Calculated properties

vacuum-separated ZrO2 (110) slab containing 6 cation planes and constructed from the tetragonal structure (space group P42/nmc), indexing cell 3.6 Å × 3.6 Å × 5.2 Å, NH3 uptake of 2 per 26 Å² per side by r2SCAN+rVV10 (remark: not checked against measurements; it may have no barrier to the lower form; only metastable) -> average bond length d_avg between surface NH2 and its 1 coordinating cation 2.16 Å, mean QTAIM charge of surface NH2 with 1 nearest-neighbour cation -0.62 e, average bond length d_avg between surface NH3 and its 1 coordinating cation 2.37 Å, mean QTAIM charge of surface NH3 with 1 nearest-neighbour cation 0.04 e, average surface M–O_2c bond length 2.04 Å, mean QTAIM charge of surface O with 2 nearest-neighbour cations -1.27 e
vacuum-separated HfO2 (100) slab containing 8 cation planes and constructed from the tetragonal structure (space group P42/nmc), indexing cell 3.6 Å × 3.6 Å × 5.2 Å, NH3 uptake of 1 per 37 Å² per side by r2SCAN+rVV10 (remark: not checked against measurements; it may have no barrier to the lower form; only metastable) -> average bond length d_avg between surface NH2 and its 1 coordinating cation 2.10 Å, mean QTAIM charge of surface NH2 with 1 nearest-neighbour cation -0.61 e, average surface M–O_3c bond length 2.10 Å, mean QTAIM charge of surface O with 3 nearest-neighbour cations -1.30 e, mean d(M–OH) for surface OH bonded to 2 cations 2.18 Å, average Bader charge per surface OH group with 2 cation neighbors -0.72 e